Calculated properties

According to PBEsol, YHfNO2 in Pmma has a conduction-band effective mass of 0.43 mₑ.

At the PBEsol level, orthorhombic Zr2TiPb3O9 in Cmmm shows a conduction-band effective mass of 0.53 mₑ.

According to r²SCAN, Lu2TaNbO8 in P2 (remark: doubtful) has a conduction-band effective mass of 4.47 mₑ.

According to PBEsol, tetragonal Zr3HfO8 in P-4m2 (biaxially strained by -2.4% in the (001) plane, cell otherwise fixed) has a conduction-band effective mass of 0.86 mₑ.

At the PBEsol+D3 level, Tl2Al2SSe3 in P3m1 (-0.8% uniaxial strain along [1-100]) shows a conduction-band effective mass of 0.09 mₑ.

At the r²SCAN level, Pb2Se2VO8Cl in P21 (at 4 GPa) shows a conduction-band effective mass of 1.86 mₑ.

According to PBEsol, tetragonal Zn4S2TeSe in P-4m2 has a conduction-band effective mass of 0.12 mₑ.

At the PBEsol level, trigonal PtTiRb4Br12 in P-3m1 shows a conduction-band effective mass of 0.76 mₑ.